formula, case, method, remark, "E_bind(H) referenced to H interstitial 1.8 Å deep in a-Si₃N₄, EF = EV of GaN, positive for binding [eV]"
an N dangling bond (backed by two Si) with added H near the interface of Si3N4 on the polar faces of GaN, "3.3 Å into the amorphous Si3N4 from interface 1, the Ga face, (0001), of GaN against Si3N4", HSE06, one site in one model; a lower structure may be missing; a form with H as a separate proton is probably lower; not checked against measurements, -1.09